Computed values

| compound | space group | method | result |
|---|---|---|---|
| CaC2O4·3H2O | P-1 | r2SCAN+rVV10 | Ca a-axis RMS displacement at 298 K 0.109 Å; u_rms(Ca) along b at 298 K 0.109 Å; u_rms of Ca along c at 298 K 0.101 Å; H a-axis RMS displacement at 298 K 0.206 Å; u_rms(H) along b at 298 K 0.187 Å; u_rms of H along c at 298 K 0.183 Å |
| GdVO4 | P4/nbm | r2SCAN meta-GGA | u_rms of Gd along c at 298 K 0.070 Å; root mean square atomic displacement (Gd, ⊥ c, 298 K) 0.066 Å; u_rms of V along c at 298 K 0.056 Å; root mean square atomic displacement (V, ⊥ c, 298 K) 0.074 Å; u_rms of O along c at 298 K 0.084 Å; root mean square atomic displacement (O, ⊥ c, 298 K) 0.085 Å |
| ordered Ba0.5Ca0.5Ga2O4 | P-31m | r2SCAN meta-GGA | u_rms of O along c at 298 K 0.102 Å; root mean square atomic displacement (O, ⊥ c, 298 K) 0.132 Å |
| ordered Cs0.5Rb0.5CaBi | P4mm | r2SCAN+rVV10 | u_rms of Cs along c at 298 K 0.154 Å; root mean square atomic displacement (Cs, ⊥ c, 298 K) 0.185 Å; u_rms of Rb along c at 298 K 0.173 Å; root mean square atomic displacement (Rb, ⊥ c, 298 K) 0.211 Å; u_rms of Ca along c at 298 K 0.150 Å; root mean square atomic displacement (Ca, ⊥ c, 298 K) 0.121 Å |
| CoTiF6 | R-3 | r2SCAN+U | u_rms of Co along c at 298 K 0.090 Å; root mean square atomic displacement (Co, ⊥ c, 298 K) 0.090 Å; u_rms of Ti along c at 298 K 0.081 Å; root mean square atomic displacement (Ti, ⊥ c, 298 K) 0.087 Å; u_rms of F along c at 298 K 0.124 Å; root mean square atomic displacement (F, ⊥ c, 298 K) 0.122 Å |
| clinopyroxene NaScGe2O6 | - | r2SCAN meta-GGA | Ge a-axis RMS displacement at 298 K 0.067 Å; u_rms(Ge) along b at 298 K 0.077 Å; u_rms of Ge along c at 298 K 0.070 Å; O a-axis RMS displacement at 298 K 0.088 Å; u_rms(O) along b at 298 K 0.104 Å; u_rms of O along c at 298 K 0.097 Å |
| PtSiSb | Pbca | r2SCAN meta-GGA | Sb a-axis RMS displacement at 298 K 0.063 Å; u_rms(Sb) along b at 298 K 0.065 Å; u_rms of Sb along c at 298 K 0.068 Å |
| YAgTeS | R-3m | r2SCAN+rVV10 | u_rms of Ag along c at 298 K 0.129 Å; root mean square atomic displacement (Ag, ⊥ c, 298 K) 0.155 Å; u_rms of Y along c at 298 K 0.100 Å; root mean square atomic displacement (Y, ⊥ c, 298 K) 0.100 Å; u_rms of Te along c at 298 K 0.093 Å; root mean square atomic displacement (Te, ⊥ c, 298 K) 0.113 Å |
| Fe(H2PO4)2·2H2O | P21/c | r2SCAN+U+rVV10 | P a-axis RMS displacement at 298 K 0.100 Å; u_rms(P) along b at 298 K 0.092 Å; u_rms of P along c at 298 K 0.083 Å; O a-axis RMS displacement at 298 K 0.125 Å; u_rms(O) along b at 298 K 0.125 Å; u_rms of O along c at 298 K 0.116 Å |
| tetragonal Ba2MgSi2O7 | - | r2SCAN meta-GGA | u_rms of Ba along c at 298 K 0.085 Å; root mean square atomic displacement (Ba, ⊥ c, 298 K) 0.085 Å; u_rms of Mg along c at 298 K 0.086 Å; root mean square atomic displacement (Mg, ⊥ c, 298 K) 0.075 Å; u_rms of Si along c at 298 K 0.070 Å; root mean square atomic displacement (Si, ⊥ c, 298 K) 0.072 Å |
| LaSeCl | Pnma | r2SCAN+rVV10 | La a-axis RMS displacement at 298 K 0.088 Å; u_rms(La) along b at 298 K 0.084 Å; u_rms of La along c at 298 K 0.089 Å; Se a-axis RMS displacement at 298 K 0.088 Å; u_rms(Se) along b at 298 K 0.090 Å; u_rms of Se along c at 298 K 0.092 Å |
| CaBiO3 | R3 | r2SCAN meta-GGA | u_rms of Ca along c at 298 K 0.086 Å; root mean square atomic displacement (Ca, ⊥ c, 298 K) 0.083 Å; u_rms of Bi along c at 298 K 0.079 Å; root mean square atomic displacement (Bi, ⊥ c, 298 K) 0.071 Å; u_rms of O along c at 298 K 0.101 Å; root mean square atomic displacement (O, ⊥ c, 298 K) 0.093 Å |